According to DFT (r2SCAN), W in Im-3m (in uniaxial strain normal to (100), lateral lattice held) has a min. phonon freq. (15% tensile strain, small-supercell q-points, excl. Γ acoustic modes, imaginary if < 0) of 1.29 THz.
According to r2SCAN on r2SCAN+rVV10 geometries, a slab model of the orthorhombic Pca21 Hf0.5Zr0.5O2 (001) surface (free-standing, 6 cation layers) (polar axis c, Hf and Zr in alternate planes, bare, faces named by its polarization as cut) (remark: not checked against measurements; the film left that phase as it relaxed, and what it became depends on the search) has a slab energy in excess of the bulk crystal divided by the total area of both surfaces of 1.595 J m-2, a relative energy ΔE referenced to monoclinic P21/c bulk of 494.1 meV per cation and an E_vac(P+ face) − E_vac(P− face) of -0.06 eV.
At the r2SCAN on r2SCAN+rVV10 geometries level, a C atom (in C5H2F6O2; bonded to O and 2 C, and to C of the surface) of reacted hexafluoroacetylacetone (enol) (turned into C6H5F6O2 (with CH3 from the slab, on Si)) on TMS-functionalized α-cristobalite SiO2(101) with 2.4 O-TMS and 2.4 OH per nm² (coverage 0.61 per nm²) (remark: one of several forms of this termination; other products may be lower) shows a net Bader charge of the carbon atom in the ground state of 0.60 e, a QTAIM charge of C in the presence of the core hole, including the hole's charge of -0.48 e and an extra electrons in the adsorbate's Bader volumes with the core hole relative to the ground state (overestimate of charge transfer) of 0.59.
At the PBEsol on HSE06 geometries level, interstitial Co in 4H-SiC in P63mc (4H polytype, charge 0, spin 1/2, about Cs symmetry) (remark: this charge is never the stable one) shows a total spin-up minus spin-down population of the C atoms of 0.37 electrons, a total spin-up minus spin-down population of the Co atoms of 0.55 electrons and a total spin-up minus spin-down population of the Si atoms of 0.08 electrons.
At the RPBE level, Cu on Si's site in Mo3Si in Pm-3n (remark: not checked against measurements) shows a formation energy relative to the most stable Cu site in the extreme Mo-rich limit, where a native defect has zero formation energy of 0.00 eV, a formation energy relative to the most stable Cu site in the extreme Si-rich limit, where a native defect has zero formation energy of 0.84 eV and a formation energy above that of the most favorable Cu site, for chemical potentials at the middle of their allowed range of 0.00 eV.
According to r2SCAN+rVV10, an unsupported (-111) nanosheet comprising 5 cationic layers of m-ZrO2 (P21/c) (with 4 × (O replaced by 2 F) on each face per 44 Å² cell) (remark: not checked against measurements) has a ⟨d_bond⟩ in cation layer 1 from the surface (both faces averaged) of 2.111 Å, a ⟨d_bond⟩ in cation layer 2 from the surface (both faces averaged) of 2.141 Å and a ⟨d_bond⟩ in cation layer 3 from the surface (both faces averaged) of 2.143 Å.
At the r2SCAN-D4//ωB97X-D3(BJ) level, dissociative electron ionisation of an isolated RuF2Cl2 molecule into RuFCl2⁺, atomic fluorine and 2 outgoing electrons (remark: not checked against measurements; a ground state's spin is unsure) shows a thermochemical reaction threshold ΔE(0 K) of 12.98 eV.
According to r2SCAN+rVV10, a gain peak (mostly the N-C stretch of CH3 bonded to N) in the infrared difference spectrum (after less before, reacting groups only, field normal to the surface, 20 cm-1 line width) of the step Si-H* + Hf(NEtMe)4 → Si-Hf(NEtMe)3* + HNEtMe on Si(100)-(2×1), with one H on each dimer atom (1.2 nm² cell) (remark: not checked against measurements; this method's intensities are noisy on Si and Ge, and weak ones by twofold or more; the product may have lower forms) has an increase in infrared intensity per cell (equivalent single line of the same height) of 7.5 km/mol.